1. CH3CC* → CH2CC* + H* on Ru(10-11): RPBE//rev-vdW-DF2 (remark: not checked against measurements) ΔE_r (each adsorbed species calculated separately) 0.18 eV
2. molecular O2 at an interstitial site in a-Ga2O3, at the edge of a void, where it stays an S = 1 O2 molecule at net charge 0, neither O attached to a metal atom: HISS (remark: a learned potential made the glass; not checked against measurements, and a related check on crystals missed; one site in one model) U_eff -0.66 eV
3. C-substituted InAs (F-43m, 3.7% C occupancy on the In site, 6.6×10²⁰ cm⁻³), neutral dopants in a periodic supercell, undoped r2SCAN+rVV10 lattice parameters: r2SCAN (remark: not checked against measurements) mean lattice strain Δa/a on cell relaxation -0.697 %, Δa/a per unit doping concentration -10.59 Å^3, computed bandgap shift caused solely by the dopants' lattice strain 0.115 eV
4. gas-phase reaction AlEt3(NMe3) → AlEt3 + NMe3: PBE0-D3(BJ) Al-L bond length in the reactant (L = leaving ligand, bound through N) 2.085 Å, Wiberg-Mayer bond order to the leaving group (total) 0.39, relaxed force constant of the bond that breaks 101 N/m, q_Bader(LG), reactant (LG = leaving group) 0.01 e, ΔE_elec for dissociation into unrelaxed fragments 154 kJ/mol
5. gaseous AsH2(OiPr), name: isopropoxyarsine: r2SCAN-D4//ωB97X-D3(BJ) (remark: not checked against measurements) vertical ionization potential 9.54 eV
6. Ti(CH3CH(CH3)O)(CH3C(CH3)O) adsorbed on Si/Ti-terminated Ti5Si3(0001): RPBE//rev-vdW-DF2 (remark: the same calculation in rev-vdW-DF2 missed its lab check; its magnetic state may differ from rev-vdW-DF2's; the program warned about an electronic state) formation energy w.r.t. Ti(s) + CH4(g) + H2O(g) + H2(g) 2.77 eV
7. hydroxylated (-111) surface of monoclinic HfO2 with 2.3 terminal and 2.3 bridging OH groups per nm², P atom (in C4H10O3P; bonded to 3 O and C) of reacted BuPO3H2 (split into C4H10O3P (on Hf) and H (on O)), coverage 0.76 × 10¹⁴ cm⁻²: r2SCAN ΔSCF on r2SCAN+rVV10 geometries (remark: not checked against measurements; other products may be lower) core-level P 2p3/2 binding-energy shift (relative to P bonded to 3 O and C in gaseous BuPO3H2) -0.89 eV, initial-state part of the P 2p3/2 shift (relative to P bonded to 3 O and C in gaseous BuPO3H2) 0.48 eV, final-state (screening) part of the P 2p3/2 shift (relative to P bonded to 3 O and C in gaseous BuPO3H2) -1.37 eV
8. wurtzite AlN (space group No. 186), complex formed by oxygen replacing nitrogen and boron replacing aluminum, charge +1, atom: B with 3 N at 1.53 Å, part of the defect: PBEsol ΔSCF on r2SCAN geometries (remark: such values missed their lab check, which had only other elements) B 1s core-level binding energy shift relative to substitutional B on the Al site in charge state 0 0.59 eV
9. aqueous cleavage of the Si-H bond of Si(SiH3)3-H (a cluster model of silicon) by HF with acetic acid, microsolvated by 3 additional H2O, c(preassociated etchant) = 1 mol/L, direct path without an adduct: ωB97M-V/C-PCM//B3LYP-D4 (remark: this method missed its lab check; the change with temperature is unreliable) log10 k (Eyring, per bond, k in s⁻¹, 80 °C, 1 M preassociated etchant) -3.3
10. Langmuir–Hinshelwood step MoO2Cl2* + AlH2* → AlH2Cl* + MoO2Cl* on Mo(110): optB88-vdW//rev-vdW-DF2 (remark: this method puts whole depositions too far uphill) ΔE_r (each adsorbed species calculated separately) -0.21 eV
11. amorphous mixed oxide of indium, gallium and zinc in the atomic proportions 1:1:2, O atom (neighbours Zn at 1.95 Å (which has 4 O), Zn at 1.98 Å (4 O), Zn at 1.98 Å (4 O), In at 2.24 Å (4 O); 3.75 Å from the defect) at an O vacancy (charge +1; the missing O was bonded to 2 In and 1 Ga; nearest metals In at 2.1 Å, Ga at 2.5 Å, In at 2.6 Å, Zn at 3.1 Å and In at 4.0 Å): HSE06 on r2SCAN geometries (remark: not checked against measurements; a learned potential made the glass; this form is never the stable one in HSE06) isotropic ¹⁷O hyperfine constant a_iso -69.1 MHz, smallest-magnitude ¹⁷O A-tensor principal component -55.0 MHz, principal ¹⁷O HFCC (middle in magnitude) -55.3 MHz, principal ¹⁷O hyperfine coupling constant of largest magnitude -96.9 MHz
12. Se-site Ni in free-standing 2H-MoSe2 single layer: r2SCAN+rVV10 (remark: a lower bound, as the guest's own compounds aren't counted; not checked against measurements) formation energy of the neutral defect under Mo-rich conditions, with μ_Ni referenced to fcc Ni 2.43 eV, formation energy of the neutral defect under Se-rich conditions, with μ_Ni referenced to fcc Ni 3.46 eV